First-principles data

## MoO3(C6H5O3)(OH)²⁻ (aq), distorted octahedral, singlet, ligand bound by 1 carbonyl O and 1 phenolic O; ligand, in any protonation state: maltolate
ωB97M-V/SMD//B3LYP-D4 with no outer waters results
IAO partial charge of Mo: 1.80 e
intrinsic atomic orbital charge on the maltolate ligand: -0.62 e
IAO charge on the hydroxide ligand: -0.65 e
average oxo ligand charge (IAO): -0.84 e
q_IAO(most positive H): 0.364 e

## rutile SnO2 [P42/mnm], complex formed by H at an interstitial site and an In-on-Sn substitution (H_i–In_Sn), charge +1, spin 1/2, about C1 symmetry, nucleus: Sn with 6 O at 2.00 to 2.17 Å, 2.17 Å from the atom with the most spin
DD-PBE0 on HSE06 geometries results
∫(ρ↑ − ρ↓) dV over the atom's Voronoi cell: -0.006 electrons